{"compound": "Ga2Se5", "space_group": "C2/m", "method": "rev-vdW-DF2", "ρ [g/cm^3]": 5.08, "decomposition energy (negative if stable) [meV per atom]": 20}
{"compound": "Mg₂Cu₃Zn", "space_group": "R3̄m, #166", "method": "r2SCAN+rVV10", "ρ [g/cm^3]": 5.90, "decomposition energy (negative if stable) [meV per atom]": -6, "cohesive energy [eV per atom]": 3.11, "DOS at the Fermi level [per eV per atom]": 0.37}
{"compound": "Ba₂MgCu₂", "space_group": "R3̄m, #166", "method": "r2SCAN+rVV10", "formation energy from the elements [eV per atom]": 0.0}
{"compound": "Zn₄BeS₅", "space_group": "I4̄, #82", "system": "(312) face, against: water", "method": "band alignment in G0W0 (on r2SCAN's bands)", "quasiparticle ionisation energy (IE) from G_0W_0 [eV]": 7.46, "O₂/H₂O redox energy at pH 7 relative to the G0W0 quasiparticle VBM [eV]": 2.20}
{"compound": "YAg₁₆In₁₅Se₁₆S₁₆", "space_group": "C2, #5", "system": "(101̄) face", "method": "DFT (r2SCAN)", "surface energy σ [J/m²]": 0.6}
{"compound": "Y₃CoO₆", "space_group": "R3̄, #148", "method": "r2SCAN+rVV10", "computed E_g [eV]": 2.1}
{"compound": "Pd₃Cu", "space_group": "R3̄m, #166", "method": "DFT (r2SCAN)", "average volume per atom [Å^3/atom]": 14}
{"compound": "FeNi4", "space_group": "Cmmm", "method": "DFT (r2SCAN)", "formation energy from the elements [eV per atom]": -0.1}
{"compound": "wolframite InNbO₄", "system": "(010) face, slab: large", "method": "the study of adsorption in HSE06 (starting from r2SCAN's structures)", "HSE06 adsorption energy of NH₃ [eV]": -1.06}
{"compound": "Ba₉Nb₁₀O₃₀", "space_group": "P1̄, #2", "method": "hybrid DFT (HSE06)", "largest local moment [Bohr magnetons]": 0.28, "magnetization [T]": 0.05}
{"compound": "Ti₄N₅", "space_group": "I4/m, #87", "system": "O interstitial", "method": "DFT (r2SCAN)", "excess volume of the cell with one added O atom over the pristine cell [Å3]": 8.1, "change in total magnetic moment of the cell on adding one O atom [Bohr magnetons]": 0.00}
{"compound": "Ca₂ThHf₆O₁₆", "space_group": "R3̄, #148", "method": "DFT (r2SCAN)", "formation energy from the elements [eV per atom]": -3.7}